Computed values

tetragonal Sr<sub>2</sub>RuRhGe<sub>2</sub> (P-4m2, No. 115), neutral Ru vacancy defect (Vac<sub>Ru</sub>), 24 atoms/cell / MS-PBEl / electronic DOS in a window of about ±0.4 eV centered on the Fermi energy: 0.556 states/eV per atom
orthorhombic PtZn (Pmmn, No. 59) / r²SCAN+SOC / electronic DOS in a window of about ±0.4 eV centered on the Fermi energy: 0.320 states/eV per atom
tetragonal Pd<sub>4</sub>CuAl<sub>3</sub> (P4/mmm, No. 123), neutral Pd-on-Al antisite (Pd<sub>Al</sub>) (14-fold site), pure-element reservoirs, 32-atom supercell / PET-OMat-S (machine-learned potential) / formation energy: 1.04 eV
orthorhombic Ca<sub>2</sub>Pt<sub>2</sub>Ge (Fdd2, No. 43), neutral Ge vacancy defect (Vac<sub>Ge</sub>), 30 atoms/cell / r²SCAN+D3(BJ)-ATM / electronic DOS in a window of about ±0.4 eV centered on the Fermi energy: 0.349 states/eV per atom
tetragonal SrRhGa(1 0 0) surface (P4/nmm, No. 129), 13.1 Å thin film / r²SCAN+SOC (remark: doubtful: it includes the strain energy of another functional's geometry) / specific surface energy: 1.03 J/m^2
tetragonal ScHf<sub>2</sub>Pt<sub>9</sub> (P4/mmm, No. 123), neutral Hf vacancy defect (Vac<sub>Hf</sub>), pure-element reservoirs, 24-atom supercell / SOGGA (remark: doubtful: it includes the strain energy of another functional's geometry) / formation energy: 6.25 eV
MgCu5Ga2 (P4/mmm), neutral Cu vacancy (14-fold site), 32-atom cell, from the pure elements / r2SCAN / formation energy: 0.35 eV
hexagonal Zr<sub>2</sub>TiN<sub>3</sub> (P-62c, No. 190) / PBEsol / volume: 11.9 Å3/atom
tetragonal VCr<sub>2</sub> (I4/mmm, No. 139) / PBEsol+DMFT / largest lasting magnetic moment of any d shell in the paramagnetic regime: 0.103 μB / highest instantaneous on-site magnetic moment of the d electrons: 1.928 μB / quasi-particle mass in units of the bare band mass: 1.206
triclinic BaZnP<sub>2</sub>O<sub>7</sub> (P-1, No. 2), Sr on the Ba site (Sr<sub>Ba</sub>), substituted fraction x = 1/4 / HSE06 (remark: doubtful: the cell isn't fully relaxed) / calculated largest energy gap near the Fermi level: 6.426 eV / calculated energy gap between occupied and unoccupied states: 6.426 eV
tetragonal Fe<sub>3</sub>Co<sub>2</sub>Ni<sub>3</sub> (P4mm, No. 99) / PBEsol / ΔE<sub>f</sub>: 0.02 eV/atom
hexagonal YbCd<sub>2</sub> (P6<sub>3</sub>/mmc, No. 194), neutral Yb-on-Cd antisite (Yb<sub>Cd</sub>) (6-fold site), 36 atoms/cell / N12 / electronic DOS in a window of about ±0.4 eV centered on the Fermi energy: 0.515 states/eV per atom
TlSe-type InGaTe<sub>2</sub>, Rh on the In site (Rh<sub>In</sub>), substituted fraction x = 1/8 / BEEF-vdW / net spin magnetisation per cell: 0.009 μB / highest spin magnetic moment among all atomic sites: 0.002 μB
monoclinic FeSeO (P2<sub>1</sub>/c, No. 14) / HSE06 / calculated bandgap energy: 2.22 eV
tetragonal Zr<sub>4</sub>TiC<sub>5</sub>(1 1 0) surface (I4/mmm, No. 139), 4.6 Å thin film / r2SCAN / specific surface energy: 1.69 J/m^2
trigonal TiSnTaSe<sub>6</sub> (P3m1, No. 156), Al on the Sn site (Al<sub>Sn</sub>), substituted fraction x = 1/4 / optB88-vdW (remark: doubtful: it includes the strain energy of another functional's geometry) / substitution energy: -1.34 eV